Computed values

Within r2SCAN, Na6Cd2O8 (10-14) [R3m] (remark: may be polar) is found to have a surface energy of 0.77 J m⁻².
Within r2SCAN, AlIrMn (112) [P4/mmm] is found to have a surface energy of 2.00 J m⁻².
Fe8Si (02-21) [R-3] was studied in r2SCAN, where its surface energy equals 2.57 J m⁻².
BiPbOF3 (102) [P4/nmm] was studied in r2SCAN, where its surface energy equals 0.32 J m⁻².
Within r2SCAN, the (211) surface of LuNi7O12 [Im-3] is found to have a surface energy of 1.54 J m⁻².
RuMn2O6 (100) [P42/mnm] was studied in r2SCAN, where its surface energy equals 1.42 J m⁻².
ReV8Ge (21-1) [P2/m] was studied in PBEsol, where its surface energy equals 2.72 J m⁻².
Within r2SCAN, the (110) surface of Fr2CsScF6 [Fm-3m] is found to have a surface energy of 0.27 J m⁻².
Sn4Mn8MoNb3 (100) [Pm-3m] was studied in r2SCAN, where its surface energy equals 1.44 J m⁻².
Within r2SCAN, MnTiH (11-20) [R3] is found to have a surface energy of 1.53 J m⁻².
SnCa2S4 (110) [I-42d] was studied in r2SCAN+rVV10, where its surface energy equals 0.64 J m⁻².
Ag2SrSe2 (100) [I41/amd] was studied in r2SCAN, where its surface energy equals 0.29 J m⁻².
Zn3Te2Se (101) [Cc] was studied in r2SCAN+rVV10, where its surface energy equals 0.46 J m⁻².
Within r2SCAN+rVV10, stannite-type SnMgCu2S4 (001) is found to have a surface energy of 0.50 J m⁻².
Within r2SCAN, the (112) surface of Cu2Sc3S3 [I4/mmm] (remark: perhaps lowered by a distortion) is found to have a surface energy of 0.54 J m⁻².
LiBC2O6 (001) [C2] was studied in r2SCAN (remark: may be polar), where its surface energy equals 1.75 J m⁻².